SCAN run on HfScW2VMo in Cm (remark: doubtful: it includes the strain energy of another functional's geometry) finished: energy of mixing ΔE_mix (reference states: HfScW2Mo2 and HfScW2V2, both in space group Imm2) = -19.14 meV per atom